compound	symmetry	theory	r2SCAN Eg w/o SOC [eV]
Ca3In2O6	Pmc2_1	r²SCAN	2.83
CaNbO4	P-1	r²SCAN	3.53